r2SCAN run on Ce2InGe2 [P4/mbm, #127], neutral vacancy on the In sublattice, 30-atom simulation cell finished: density of states N(E) averaged over approximately E_F ± 0.4 eV = 0.888 states/eV per atom, DOS spin polarization near E_F = 55.58 %, total spin magnetic moment of the cell = 11.92 μ_B, max. atomic spin moment m_s = 0.909 μ_B
HISS run on NbW3 [Fm-3m, #225], neutral vacancy on the Nb sublattice, 32-atom simulation cell finished: density of states N(E) averaged over approximately E_F ± 0.4 eV = 0.400 states/eV per atom